Simulation summary

At the r2SCAN with spin–orbit coupling level, Br6 Fr1 Pa1 (space group R$\bar{3}$m) shows a VB spin splitting of 0.00 meV, an α (VB spin splitting) of 0.00 eV Å, a CB spin splitting of 0.00 meV and a SOC-induced spin-splitting parameter α (conduction band) of 0.00 eV Å.
According to r2SCAN+rVV10, Cl6 Cs3 Np1 (space group C2/m) has an average volume per atom of 39 Å³/atom.
At the r2SCAN+rVV10 level, C$_{28}$H$_{28}$Cu$_{2}$I$_{2}$N$_{6}$S$_{2}$ (space group P$\bar{1}$) shows an electric field gradient V$_{zz}$ at Cu of 4.60 ×10²¹ V/m², an EFG asymmetry parameter η at the Cu site of 0.87, an unsigned quadrupole coupling constant (QCC) of Cu of 24.5 MHz, a frequency of the uppermost Cu NQR line of 13.7 MHz, an electric field gradient V$_{zz}$ at S of -20.6 ×10²¹ V/m² and an EFG asymmetry parameter η at the S site of 0.90.
At the r²SCAN level, Mn1 Ni1 Sb6 (space group C2/m) shows a 3d-projected electron count per Mn site in the occupied bands of 5.6, an E$_{F}$-referenced center of mass of the occupied Mn 3d partial DOS of -3.25 eV, a 3d-projected electron count per Ni site in the occupied bands of 8.9, an E$_{F}$-referenced center of mass of the occupied Ni 3d partial DOS of -2.53 eV, a 5s-projected electron count per Sb site in the occupied bands of 1.8 and an E$_{F}$-referenced center of mass of the occupied Sb 5s partial DOS of -9.56 eV.
According to r²SCAN, BaLaCuO2(BO3) (space group P4bm) has an electric field gradient V$_{zz}$ at B of 2.71 ×10²¹ V/m², an EFG asymmetry parameter η at the B site of 0.03, an unsigned quadrupole coupling constant (QCC) of B of 2.66 MHz and a frequency of the uppermost B NQR line of 1.33 MHz.
At the r2SCAN+U level, Co6 F11 O1 (space group Amm2) shows a magnetic moment of 0.1 Bohr magnetons per atom.
According to r²SCAN, Cu1 Pr1 S2 (space group P2$_{1}$/c) (remark: 4f levels left out) has a ∂E$_{g}$/∂p of 5.7 meV/GPa, a calculated dE_g/d ln V of -0.44 eV, a calculated derivative of the smallest direct gap with respect to ln V of -0.44 eV and a bulk modulus −V(∂P/∂V) of 77.4 GPa.
At the r²SCAN level, TbPaMoO6 (space group P42nm) shows a Pa site magnetic moment without 4f moments of 0.08 μ_B and a Mo site magnetic moment without 4f moments of 1.04 μ_B.